DFT results

1. Cs2GaTiI6 [Immm]: r2SCAN+U+rVV10 electron density-of-states effective mass 4.0 m_e, electron effective density of states (Nc) at 300 K 2e+20 per cm³, E(next same-spin CB) − E(lowest CB) 0.12 eV, hole effective mass 0.65 m_e, m_dh* 1.1 m_e, valence-band effective DOS at 300 K 2.9e+19 per cm³
2. MoCrFe4 [F-43m]: DFT-r2SCAN CIELAB lightness L* 84, a* -2, b* 7, chroma C* 7